Computed values

crystal & space group & functional & remark & formation enthalpy [eV atom⁻¹] & observed \\
\hline
AuCl6Tl2Y & Fm-3m & PET-MAD-S 1.6 (machine-learned potential) & - & -1.5 & - \\
PbS2Zn & R-3m & PET-MAD-S 1.6 (machine-learned potential) & - & -0.7 & - \\
AlMg2Mn3Te8 & R-3m & revPBE & doubtful: it includes the strain energy of another functional's geometry & -0.4 & - \\
MoS8Sn3 & R-3m & r2SCAN+rVV10 & doubtful: it includes the strain energy of another functional's geometry & -0.5 & - \\
Co5Fe2Ni3 & P3m1 & SevenNet-0 (machine-learned potential) & - & 0.1 & - \\
O4TaTi & I-4m2 & PW91 & doubtful: it includes the strain energy of another functional's geometry & -3.0 & - \\
Hf2N5Ti2Zr & I4/mmm & PET-OMat-S (machine-learned potential) & - & -1.8 & - \\
BiPSe4 & Cmcm & SCAN & doubtful: it includes the strain energy of another functional's geometry & -0.1 & - \\
PdSiTi & F222 & SevenNet-l3i5 (machine-learned potential) & - & -0.6 & - \\
ordered Ga0.5Al0.5P & Cm & revPBE+D3 & doubtful: it includes the strain energy of another functional's geometry & -0.6 & - \\
GaAlN2 & Pmc21 & DFT (PBEsol) & - & -1.1 & - \\
GeMoSi7W3 & Pmm2 & r2SCAN+rVV10 & doubtful: it includes the strain energy of another functional's geometry & -0.3 & - \\
Co3Si2SnTi3 & P-62m & MACE-MPA-0 (machine-learned potential) & - & -0.6 & - \\
C2NbSi & P-4m2 & DFT (PBEsol) & - & 0.2 & - \\
A15 V3Ge & Pm-3n & rev-vdW-DF2 & doubtful: it includes the strain energy of another functional's geometry & -0.3 & formation enthalpy -141.2 kJ/mol (cubic, 298 K) \\
Ba3HfO9Ti2 & Pmm2 & RPBE & doubtful: it includes the strain energy of another functional's geometry & -2.9 & - \\